Computed values

1. Mg2O12Zr5 (space group P1): r²SCAN, at 0 K, by one route spontaneous electric polarisation (P_s) 39.9 μC cm⁻²